Calculated properties

r2SCAN predicts that tetragonal titanium dioxide (space group P42/mnm) (rutile structure, uniaxial tensile stress along [001]) (remark: past the first instability in r2SCAN) has a separation of the titanium–oxygen neighbours most extended by the load at 45% applied tensile strain of 2.447 Å.